DFT results

According to HSE06 on r2SCAN geometries, an O atom (bonded to 3 Ga; 2.98 Å from the defect) at interstitial H (charge -1; as a hydroxyl; nearest metals Ga at 2.4 Å, Ga at 2.5 Å, Zn at 2.8 Å, Ga at 2.9 Å and Ga at 3.1 Å) in InGaZnO4 with an amorphous structure (remark: such values missed their lab check; a learned potential made the glass; metals trap two of the electrons, and in HSE06 such forms are almost never as stable as charge +1) has a ¹⁷O quadrupolar coupling constant C_Q of 4.94 MHz.

According to RPBE ΔSCF on r2SCAN+rVV10 geometries, a Sn atom (bonded to 4 N, and to Ni of the surface) of intact adsorbed Sn(NMe2)4 on bare NiAl(110) (coverage 1.08 per nm²) (remark: its lab check passed, but had no case like this; partly dissociated, with a bond stretched by over 18%; its calibration, in a metal, may not carry over) has a BE(Sn 3d5/2) relative to the Fermi edge with single-line experimental calibration of 485.78 eV.

According to PBEsol on rescaled r2SCAN geometries, a free-standing 0.57 nm diameter [111] nanowire of Ir (space group Fm-3m) (12 atoms per repeat, 300 K, current along the wire) (remark: not checked against measurements; functionals differ widely on its moments; very sensitive to the Fermi level) has a conductance in the ballistic limit of 2.32 G₀, a ballistic Landauer conductance per cross-sectional area G/A of 0.705 ×10¹⁵ S/m², a ballistic conductance per area normalized to the bulk value of 0.366, a bulk-normalized conductivity (CRTA, same τ as bulk) of 0.0881 and a majority-spin ballistic conductance fraction G_maj/(G_maj + G_min) of 44 %.

According to r²SCAN, the antiphase boundary on (110) in BAs (space group F-43m) (after sliding sideways from the ideal structure, under 2% tensile biaxial strain in the plane, repeated every 30 Å) (remark: not checked against measurements) has a calculated bandgap narrowing of 0.307 eV, a valence-band offset relative to the perfect crystal (positive when the edge is higher) of 0.016 eV and a CBM shift relative to the perfect crystal of -0.291 eV.

At the binary-encounter-Bethe (BEB) theory on Hartree-Fock orbitals with an ωB97M-V threshold level, gaseous SiClBr2 (name: dibromochlorosilyl radical) (remark: not checked against measurements) shows a k_ion (Maxwellian electrons, kBT = 2 eV) of 3.7e-16 m³/s, a k_ion (Maxwellian electrons, kBT = 3 eV) of 3.1e-15 m³/s, a k_ion (Maxwellian electrons, kBT = 5 eV) of 2e-14 m³/s and a k_ion (Maxwellian electrons, kBT = 10 eV) of 1e-13 m³/s.

At the PBE0-D3(BJ)//ωB97X-D3(BJ) level, the gas-phase dissociative ionization e⁻ + Ni(C2Me2)(CO)3 → Ni(CO)3 + MeC≡CMe⁺ + 2 e⁻ (C2Me2: 2-butyne) (remark: not checked against measurements; the double hybrid and the other functionals disagree) shows a thermochemical threshold Eth(0 K) of 9.70 eV.

At the PBE0-D3(BJ) on r2SCAN+rVV10 geometries level, the reaction Al-O + NH3 → Al-NH2 + H-O of one molecule with one Al-O bond in amorphous Al2O3 (at one 1.91 Å bond picked as typical, with the attacked Al bonded to 5 O, and the leaving O to 4 Al at angles of 91°, 92° and 156° to the bond) (remark: a learned potential made the glass; the attacked bond doesn't fully break) shows a calculated HOMO–LUMO gap of the transition-state cell at Γ of 6.07 eV and a calculated Eg (supercell, Γ, product state) of 6.23 eV.

At the LAK on r2SCAN geometries level, an In atom (bonded to 5 O; 2.93 Å from the defect) at interstitial H (charge -1; as a hydroxyl; nearest metals Zn at 2.3 Å, Zn at 2.5 Å, In at 2.7 Å, In at 2.9 Å and In at 2.9 Å) in amorphous indium zinc oxide with an atomic In:Zn ratio of 2:1 (remark: such values missed their lab check, which had only other elements; a learned potential made the glass; it may ionize in a larger cell; metals trap two of the electrons, and in HSE06 such forms are almost never as stable as charge +1; includes a lasting rearrangement of the glass) shows a ¹¹⁵In quadrupolar coupling constant C_Q of 190 MHz.

At the r²SCAN level, O vacancy in amorphous In–Zn–O with a cation ratio In:Zn of 5:1 (sample #6, 174 atoms) (remark: a learned potential made the glass; not checked against measurements) shows an effective long-range hopping barrier with the deepest site as energy zero, charge +2 of 1.24 eV.

According to r2SCAN-D4//ωB97X-D3(BJ), the gas-phase dissociation Mo(NtBu)Br → Mo(NtBu) + Br (remark: not checked against measurements; a ground state's spin is unsure) has a bond strength (BDE, 0 K) of 4.87 eV.

According to ωB97M-V/SMD//B3LYP-D4 with no outer waters, the aqueous conversion of [Ti(C6H4O2)(OH)2(H2O)2] (distorted octahedral, singlet, ligand bound by 2 phenolic O) to [Ti(C6H4O2)(OH)2(H2O)] (trigonal bipyramidal, singlet, ligand bound by 2 phenolic O) (balanced by liquid water; ligand, in any protonation state: catecholate) (remark: not checked against measurements) has a standard Gibbs energy change at 25 °C of 4.0 kJ/mol.

According to ωB97X-D3(BJ), gaseous Mo((CH3)3CNH)((CH3)3CN)(N(CH3)2)2(OH) has a permanent electric dipole moment (μ) of 3.09 D.

According to r2SCAN ΔSCF on r2SCAN+rVV10 geometries, a C atom (bonded to 3 H and C) of intact adsorbed SiMe3(OEt) on bare Mo(110) (coverage 0.89 per nm²) (remark: not checked against measurements) has a core-level C 1s binding-energy shift (relative to C bonded to 3 H and C in gaseous SiMe3(OEt), after adding the adsorbate-free surface's work function) of -0.65 eV, an initial-state part of the C 1s shift (relative to C bonded to 3 H and C in gaseous SiMe3(OEt), after adding the adsorbate-free surface's work function) of 1.58 eV and a final-state (screening) part of the C 1s shift (relative to C bonded to 3 H and C in gaseous SiMe3(OEt), after adding the adsorbate-free surface's work function) of -2.23 eV.

At the HSE level, zinc-site tin (Sn_Zn) in wurtzite zinc oxide (space group P63mc, No. 186) (ground-state configuration in each charge state) (remark: not checked against measurements) shows a charge-state +1 relaxation volume, Fermi level pinned to the valence band edge of 13.0 Å³ and a relaxation volume of the defect with charge +1, electron chemical potential at the CBM of 15.6 Å³.

At the optB88-vdW//r2SCAN+rVV10 level, the reaction O-H* + Ru(PhEt)(Et-chd) → O-Ru(PhEt)(Et-chd·H)* (Ru(PhEt)(Et-chd) = (1-ethyl-1,4-cyclohexadiene)(ethylbenzene)ruthenium) at a full inhibitor layer of bis(dimethylamino)dimethylsilane (bound by SiMe2(NMe2)2 + H* → SiC4H12N* + C2H7N; 2.1 per nm²), less one molecule per cell, on amorphous SiO2 with 4.1 OH per nm² (1.45 nm² cell) (remark: not checked against measurements; a spectator ligand has slipped on or left its metal; one patch of a glass that a learned potential made; the reference layer relaxed to a lower form; the slab has a lower form) shows an apparent activation energy relative to the separated reactants of 0.33 eV, an activation energy Ea referenced to the adsorbed state of 1.76 eV and a transition-state destabilization by the inhibitor (positive if raised), inhibited minus uninhibited surface at their respective best sites of 1.50 eV.

According to HSE06 ΔSCF on r2SCAN+rVV10 geometries, a Cl atom (in BCl2; bonded to B; one of 2 alike) of reacted BCl3 (split into BCl2 (on N) and Cl (on Ga)) on bare, unpassivated (10-10) GaN (adsorption density 1.01 nm⁻²) (remark: not checked against measurements; other products may be lower) has a Cl 2p3/2 binding energy shift relative to Cl bonded to B in gas-phase BCl3 of -1.20 eV.